Crystal, Space group, Functional, "Optical dielectric constant (real part, 633 nm)", Imaginary permittivity ε″ at 633 nm
CaPd2In2, #11, r2SCAN, -6.9, 13
LaPd2Al2, #129, r2SCAN, -9.2, 11
YRuPtSi2, #119, r2SCAN, 2.8, 19
AgSn2Sb, #166, r2SCAN+rVV10, -27, 25
Ca3Ir2Zn9, #71, r2SCAN, -10, 16
Rh2AuSn2, #127, r2SCAN, 7.3, 16
KAgF5, #12, r2SCAN, 2.1, 0.42
Sr5AuZn2, I4/mcm, r2SCAN, -8.5, 10
HfBeSi, #194, r2SCAN, 5.1, 20
TaIr5Ga4, #123, r2SCAN, 1.2, 15
La2YIn3, #123, r2SCAN, -5.1, 21
Mg3Ni2In4, #12, r2SCAN, -13, 24